formula, space group, theory, remark, formation energy per atom [eV atom⁻¹]
W3Au, Pm-3n, HSE06, doubtful: it includes the strain energy of another functional's geometry, 0.4